Q: What does r2SCAN give for ordered NaSbSe₀.₅S₁.₅ in Pm, monoclinic?
A: The median optical excitation energy is 3.883 eV and the energy relative to the composition-weighted average of NaSbSe₂ and NaSbS₂ in their R3̄m forms is 2.413 meV atom⁻¹.

Q: What does PBEsol give for the (010) facet of InGeTe₃ in P2₁/m, monoclinic (t_film = 10.6 Å)?
A: The E_surf is 0.34 J/m^2.

Task: estimate the LDA result for the (100) surface of Ta8Pd in I4/mmm (19.3 Å film).
Answer: density of electronic states g(E) within roughly 0.2 eV on either side of the Fermi level 0.941 states/eV per atom

Task: estimate the LDA result for ordered BaTe₀.₂₅Se₀.₇₅ in Im3̄m, cubic.
Answer: conduction-band effective mass 0.23 m_0

Q: What does PET-OMat-S (machine-learned potential) give for PtNi₂Sn₄ in R3̄m, rhombohedral (remark: without LO-TO splitting)?
A: The highest-frequency Γ mode without LO–TO splitting is 195 1/cm.

Q: What does LDA give for a (100) thin film of CrP₂ (chromium diphosphide) (approx. thickness 7 Å, Mo instead of the outermost Cr)?
A: The density of electronic states g(E) within roughly 0.2 eV on either side of the Fermi level is 0.537 states/eV per atom.

Q: What does HSE06 give for a P-on-N substitution in TaN (tantalum mononitride) in I4₁md, tetragonal (substituted fraction x = 1/18) (remark: doubtful: it includes the strain energy of another functional's geometry)?
A: The substitution energy E_sub is 2.93 eV.

Task: estimate the HSE06 result for the (100) facet of BaAg₂SiS₂Te₂ in C2, monoclinic (t_film = 7.1 Å).
Answer: EA 3.29 eV

Task: estimate the r2SCAN+rVV10 result for Ga substituting for Sn in cubic BaSnO3 in Pm-3m (1 in 8) (remark: doubtful).
Answer: total spin moment per cell 0.000 Bohr magnetons and maximum spin magnetic moment on a single atom 0.000 Bohr magnetons

Task: estimate the PBEsol result for a neutral O vacancy (next to 2 Fe) in Ba2FeTaO6 in P4/mmm (30-atom cell, from the pure elements) (remark: not the ground state).
Answer: E_f 3.63 eV

Task: estimate the r2SCAN result for a neutral Pt vacancy in WPt₄Cu₃ in C2/m, monoclinic (32-site supercell).
Answer: density of electronic states g(E) within roughly 0.4 eV on either side of the Fermi level 0.553 states/eV per atom

Q: What does r2SCAN give for the (111) surface of Y2FeGa6 in Fm-3m (14.8 Å film)?
A: The workfunction is 4.25 eV.